First-principles data

1. Ti3Zn2In (P4/mmm): r²SCAN (remark: metallic, and in good metals electrons carry most of the heat) Wiedemann–Franz electronic thermal conductivity at 300 K 21 W/m-K, bulk-to-shear modulus ratio 1.63, longitudinal wave speed c_L 5.54 km/s, shear wave velocity 3.22 km/s, average acoustic velocity 3.57 km/s, Debye temperature T_D 416 K, minimum phonon thermal conductivity 1.0 W/m-K
2. BaRu2Ge2 (Fddd): r²SCAN (remark: metallic, and in good metals electrons carry most of the heat) Wiedemann–Franz electronic thermal conductivity at 300 K 10 W/m-K, bulk-to-shear modulus ratio 2.67, longitudinal wave speed c_L 4.57 km/s, shear wave velocity 2.28 km/s, average acoustic velocity 2.56 km/s, Debye temperature T_D 274 K, minimum phonon thermal conductivity 0.66 W/m-K
3. HfNbPd (P4/nmm): r²SCAN (remark: metallic, and in good metals electrons carry most of the heat) Wiedemann–Franz electronic thermal conductivity at 300 K 29 W/m-K, bulk-to-shear modulus ratio 2.88, longitudinal wave speed c_L 4.42 km/s, shear wave velocity 2.15 km/s, average acoustic velocity 2.42 km/s, Debye temperature T_D 274 K, minimum phonon thermal conductivity 0.70 W/m-K
4. ordered Hf0.5Zr0.5Ni2Al (P-6m2): r²SCAN (remark: metallic, and in good metals electrons carry most of the heat) Wiedemann–Franz electronic thermal conductivity at 300 K 33 W/m-K, bulk-to-shear modulus ratio 2.37, longitudinal wave speed c_L 5.64 km/s, shear wave velocity 2.93 km/s, average acoustic velocity 3.28 km/s, Debye temperature T_D 402 K, minimum phonon thermal conductivity 1.1 W/m-K